Calculated properties

IrCo2Al in P4/mmm, (110) surface, 5.5 Å film by r²SCAN -> average nearest-neighbor distance ⟨d_NN⟩ 2.510 Å, height difference between the highest and lowest nuclei in the film 4.111 Å, min. internuclear distance 2.481 Å
AsSe3Sn in P6_3mc, no. 186, 2D sheet, 3-layer by r²SCAN+D3(BJ) -> average nearest-neighbor distance ⟨d_NN⟩ 2.703 Å, thickness between the outermost atoms 25.62 Å, average layer-to-layer distance 9.509 Å
CuHfSc, (100) surface slab, t ≈ 8 Å, outermost Cu atoms replaced with Au by PBEsol -> average nearest-neighbor distance ⟨d_NN⟩ 2.759 Å, thickness between the outermost atoms 6.149 Å, distance from a substituent to the closest unsubstituted atom of the slab 2.798 Å
Hg3S2Se(010) surface in Cmc2_1, no. 36, film thickness 10.9 Å by r²SCAN -> average nearest-neighbor distance ⟨d_NN⟩ 2.529 Å, height difference between the highest and lowest nuclei in the film 9.072 Å, min. internuclear distance 2.431 Å
La2LuScO6 in P-6m2, (11-20) surface, 3.8 Å film by HSE06 -> average nearest-neighbor distance ⟨d_NN⟩ 2.096 Å, height difference between the highest and lowest nuclei in the film 2.233 Å, min. internuclear distance 1.950 Å
Al2Cu3Hf2Ni(11-20) surface in P3m1, no. 156, film thickness 6.2 Å by r²SCAN -> average nearest-neighbor distance ⟨d_NN⟩ 2.507 Å, height difference between the highest and lowest nuclei in the film 4.393 Å, min. internuclear distance 2.363 Å
Se10Sn3Ti2 in C2/m, no. 12, 2D sheet, 1-layer-thick film by rVV10 -> average nearest-neighbor distance ⟨d_NN⟩ 2.650 Å, thickness between the outermost atoms 3.315 Å, lattice parameter a 3.720 Å, lattice parameter b 16.88 Å
In4MgSr5(110) surface in P4/mmm, no. 123, film thickness 8.6 Å by r²SCAN -> average nearest-neighbor distance ⟨d_NN⟩ 3.476 Å, height difference between the highest and lowest nuclei in the film 5.872 Å, min. internuclear distance 3.431 Å
CuPtSb(110) surface in F-43m, no. 216, film thickness 8.6 Å by r²SCAN -> average nearest-neighbor distance ⟨d_NN⟩ 2.565 Å, height difference between the highest and lowest nuclei in the film 6.939 Å, min. internuclear distance 2.523 Å
CuGaPt2(100) surface in I4/mmm, no. 139, film thickness 9.9 Å by r²SCAN -> average nearest-neighbor distance ⟨d_NN⟩ 2.597 Å, height difference between the highest and lowest nuclei in the film 8.289 Å, min. internuclear distance 2.554 Å
BaLaP2Pd2(11-20) surface in P-3m1, no. 164, film thickness 10.5 Å by r²SCAN -> average nearest-neighbor distance ⟨d_NN⟩ 2.646 Å, height difference between the highest and lowest nuclei in the film 8.838 Å, min. internuclear distance 2.372 Å
Sc5SbSe5, (100) film, about 12 Å thick (on the ordered crystal's own axes), with Al for the outermost Sc by PBEsol -> average nearest-neighbor distance ⟨d_NN⟩ 2.603 Å, thickness between the outermost atoms 10.33 Å, distance from a substituent to the closest unsubstituted atom of the slab 2.529 Å
BaIn(001) surface in Cmcm, no. 63, film thickness 11.0 Å by r²SCAN -> average nearest-neighbor distance ⟨d_NN⟩ 3.351 Å, height difference between the highest and lowest nuclei in the film 9.995 Å, min. internuclear distance 3.012 Å
Ag3Cl4Li(100) surface in I-42m, no. 121, film thickness 5.8 Å by HSE06 -> average nearest-neighbor distance ⟨d_NN⟩ 2.350 Å, height difference between the highest and lowest nuclei in the film 5.947 Å, min. internuclear distance 2.284 Å
Ge3SiTiW(100) surface in C2, no. 5, film thickness 10.5 Å by r²SCAN -> average nearest-neighbor distance ⟨d_NN⟩ 2.537 Å, height difference between the highest and lowest nuclei in the film 9.404 Å, min. internuclear distance 2.503 Å
ordered Ca2AgIn0.5Ga0.5(11-20) surface in R-3m, no. 166, film thickness 13.0 Å by r²SCAN -> average nearest-neighbor distance ⟨d_NN⟩ 3.102 Å, height difference between the highest and lowest nuclei in the film 10.75 Å, min. internuclear distance 2.930 Å